1. W6Si3CN2 [P2]: rev-vdW-DF2 (remark: doubtful: it includes the strain energy of another functional's geometry) formation energy referenced to the Pmm2 phases of W2SiN and W2SiC -10.35 meV/atom